{"compound": "CaSiN2", "space_group": "P3121", "method": "r2SCANh", "enthalpy of formation [eV/atom]": -1.45}
{"compound": "NbV₂Si", "space_group": "Ama2, No. 40", "method": "r²SCAN", "enthalpy of formation [eV/atom]": -0.42}
{"compound": "Na₂SnP₄O₁₂", "space_group": "P4/n, No. 85", "method": "r²SCAN", "enthalpy of formation [eV/atom]": -2.26}
{"compound": "BaZnSb", "space_group": "Immm, No. 71", "method": "r²SCAN", "enthalpy of formation [eV/atom]": -0.82}
{"compound": "MoCl₂", "space_group": "C2/m, No. 12", "method": "r2SCAN+U+rVV10", "enthalpy of formation [eV/atom]": -1.01, "experiment": "MoCl2 (Cmce): formation enthalpy -288.4 kJ/mol (298 K)"}
{"compound": "GdAgPb₆", "space_group": "Fm3̄m, No. 225", "method": "r²SCAN", "enthalpy of formation [eV/atom]": -0.11}
{"compound": "PrRh2As2", "space_group": "P4/nmm", "method": "r²SCAN", "enthalpy of formation [eV/atom]": -1.03}
{"compound": "CsSbO₂", "space_group": "C2/c, No. 15", "method": "r²SCAN", "enthalpy of formation [eV/atom]": -1.64}